DFT results

r2SCAN+rVV10 run on Ba6PtS5 (C2/m) finished: heat of formation = -2.20 eV atom⁻¹
DFT-r2SCAN run on SnGe (P63/mmc), (10-11) surface, 10.9 Å film, hydrogen-capped finished: surface formation energy with respect to the bulk and H2 molecules = 0.417 J m-2
DFT-PBEsol run on Pd2CuAl3 (P-3m1), neutral Pd-on-Cu antisite, 36-atom cell, from the pure elements (remark: doubtful) finished: ΔE_f = -1.39 eV
MACE-MPA-0 (machine-learned potential) run on ScZr12Zn3 (P4/mmm), Hf_Zr defect (site 3 of 5), 1 in every 24 substituted finished: substitution energy E_sub = 0.11 eV
SCAN run on InAlPSb (Cm), neutral V_Al defect (site 3 of 4), 32 atoms per supercell, pure elements as reference (remark: doubtful: it includes the strain energy of another functional's geometry) finished: ΔE_f = 2.88 eV
DFT-r2SCAN run on Y2ZnAl (Amm2) finished: a-axis length = 4.401 angstrom, lattice constant b = 3.826 angstrom, c = 11.47 angstrom
MVS run on CsCl-type NiMn finished: near-Fermi-level density of states (DOS, window half-width ≈ 0.4 eV) = 0.500 states/eV per atom, DOS spin polarization near E_F = -38.15 %, maximum site-projected spin moment = 3.732 Bohr magnetons
DFT-r2SCAN run on Hf2AgZn2 (P4/mbm) finished: volume per atom = 17.7 Å³ per atom